First-principles data

Crystal & System & Theory & Remark & Net spin moment (charge state +1) [μB] & Length of the C atom's shortest bond, to Si (charge state +1) [Å] & Intrinsic atomic orbital (IAO) charge of the C atom (charge state +1) [e] & Largest Hirshfeld spin of one atom, on N (charge state +1) [μB] \\
\hline
C_i defect near the interface of nitrided SiO2 on the (11-20) face of 4H-SiC & 2.3 Å into the 4H-SiC from interface 2, bonded to 1 C + 1 N + 1 Si at charge +2, bonded to 4 Si at charge -1 & hybrid DFT (HSE06) & one site in one model; the defect moves or rebonds away from this site & 1 & 1.848 & -1.09 & 0.47 \\